Compound  System  Theory  Ti–C interatomic distance (3 closest C neighbours) [Å]  Stretching force constant between titanium and each of its 3 nearest carbon atoms [eV/Å²]  Ti–C distance (4th nearest C atom) [Å]  Spring constant along the line from titanium to the 4th closest carbon atom [eV/Å²]  Titanium–carbon separation for the 5th to 7th closest neighbouring carbon atoms [Å]  Radial spring constant between titanium and the 5th to 7th closest carbon atoms [eV/Å²]
cubic diamond (C)  Tiᵢ center, neutral  r2SCAN  1.82  26.0  1.84  39.3  1.91  17.7